Calculated properties

Se4 Sn3 Te2 [No. 156]; rVV10; theoretical band gap 0.00 eV
Bi1 Na6 P1 [No. 187], +2.25% biaxial strain in the (0001) plane; PBEsol0; theoretical band gap 0.94 eV
C4 Ta3 Ti1 [No. 47], +3% uniaxial strain along [010], other dimensions held; PW91; theoretical band gap 0.00 eV
SrFeCO2 [P4/mmm], spins ferromagnetic; MS2; theoretical band gap 0.00 eV
Bi2 S3 [No. 166], -1% uniaxial strain along [11-20]; r2SCAN+D3(BJ); theoretical band gap 0.83 eV; vs measured: unstrained Bi2 S3 (phase not stated): band gap 1.3 eV (direct, approximate)
Li4Cu2GeSb [P-4m2], +3.6% biaxial strain in the (100) plane; PBE+D3(BJ); theoretical band gap 0.00 eV
WMo3Te8 [Pm], at 8 GPa; r²SCAN; theoretical band gap 0.00 eV
alpha-cristobalite SiO2 [No. 92], -1.2% biaxial strain in the (001) plane; HSE06@PBE; theoretical band gap 7.39 eV; vs measured: unstrained SiO2 (amorphous): band gap 8.8 eV (photoconductivity threshold taken as the gap)
BaSrTi2O6 [Pm]; PBE+U; theoretical band gap 2.64 eV; vs measured: Ba0.5Sr0.5TiO3 (alloy, Pm-3m): optical gap 3.05 eV (film, spin-coated at 5500 rpm on Si(100), annealed 850 C, reflectance Tauc plot)
Ag1 Nb1 S3 [No. 161]; GGA-PBEsol; theoretical band gap 0.23 eV
Cs2AgGaCl6 [Fm-3m]; HSE; theoretical band gap 2.15 eV
Se1 Te1 Ti1, two-dimensional (2D) nanosheet; r2SCAN+SOC; theoretical band gap 0.39 eV
ordered HgS0.4Se0.4Te0.2 [No. 119]; HSE; theoretical band gap 0.00 eV
ordered Mg0.25Cd0.25Zn0.5S [No. 156], -0.75% biaxial strain in the (0001) plane; mBJ; theoretical band gap 3.17 eV
ordered Sr0.5Ca0.5TaO3 [No. 38], on the lattice of SrCaRu2O6; rev-vdW-DF2; theoretical band gap 0.00 eV
ordered Cd0.5Zn0.5Te [No. 115]; r2SCAN0; theoretical band gap 2.80 eV